According to optB86b-vdW, a bilayer of GaSe-type Ga2SSe (Se-Ga-Ga-S from the bottom) on GaSe in AbbA CaaC stacking (stacking order: bottom → top, anions: uppercase, in-plane lattices: strained to match) (remark: not checked against measurements; sensitive to the choice of valence shells) has a relative energy with respect to AbbA BccB stacking of -0.38 meV per unit cell and an interlayer gap Δz between the interfacial atomic planes of 3.232 angstrom.